{"compound": "monoclinic HfO2", "space_group": "P2_1/c", "system": "H_i–F_O complex, 0 charge state, on the oxygen site with 3 hafnium neighbors between 2.04 and 2.14 Å", "method": "r2SCAN meta-GGA", "Bader charge of Hf (one atom 1.8 Å from the defect's centre) [e]": 2.60, "Bader charge of O (one atom 2.4 Å from the defect's centre) [e]": -1.35, "Bader charge of Hf (one atom 2.5 Å from the defect's centre) [e]": 2.65, "Bader charge of O (one atom 2.6 Å from the defect's centre) [e]": -1.28, "Bader charge of Hf (one atom 2.6 Å from the defect's centre) [e]": 2.65, "Bader charge of O (one atom 2.7 Å from the defect's centre) [e]": -1.29}
{"compound": "the first transition state in the aqueous cleavage of the Si-O bond of SiH3-OH by HF", "system": "3 further explicit waters, etchant at 1 mol/L, associative path; at this point: Si-F forms and 2 H transfers", "method": "B3LYP-D4/C-PCM", "Si-O distance (bond to the leaving group) [Å]": 1.785, "magnitude of the imaginary frequency [cm-1]": 565, "Si-F distance (forming bond) [Å]": 1.916, "angle between the forming bond and the bond to the leaving group [degrees]": 173}
{"compound": "an extra Rh atom in organosilicate glass (SiCOH) with one methyl group to each Si", "system": "charge -1, Fermi level at mid-gap, mean over cells' lowest sites", "method": "PBEsol on r2SCAN geometries", "remark": "not checked against measurements; the glass is a bond-switching model", "solution energy (against bulk Rh) [eV]": 4.40, "solution energy (against a free Rh atom) [eV]": -2.28}
{"compound": "the Si-terminated fluorite CoSi2(111) / 3.3 C atoms per nm² / Si-terminated fluorite CoSi2(111) junction", "system": "listed from the bottom up, close-packed rows parallel, the two leads aligned", "method": "LAK + Landauer transport", "remark": "the same calculation in r2SCAN missed its lab check on sharp joins of pure metals; an idealized interface; a lower structure may exist", "specific resistance [fΩ m²]": 1.17, "mean electron reflection probability [%]": 49.0, "Landauer conductance per area [×10¹⁵ S/m²]": 0.4186}